Crystal; Symmetry; System; Theory; Li intercalation capacity [mAh/g]
Ca3MoO6; R-3c, #167; element: Li; r2SCAN meta-GGA; 42